{"formula": "LiTl(BF4)2", "sg": "R-3, rhombohedral", "xc": "DFT-r2SCAN", "electron effective mass in the ab plane [m_0]": 1.1, "electron effective mass along c [m_0]": 1.0}
{"formula": "Rb3LaPu2Se6", "sg": "C2/m", "xc": "r2SCAN+rVV10", "electron effective mass along a [m_0]": 8.4, "m_e*[010] [m_0]": 8.7}
{"formula": "C6H15N3O7", "sg": "C2/c, monoclinic", "xc": "r2SCAN+rVV10", "electron effective mass m_e* at 11° from c [m_0]": 27, "m_e*[010] [m_0]": 36}
{"formula": "Ag2IF·H2O", "sg": "P21", "xc": "r2SCAN+rVV10", "m_e*[010] [m_0]": 0.22, "electron effective mass at 10° from the a axis [m_0]": 0.23, "electron effective mass at 10° from c* [m_0]": 0.47}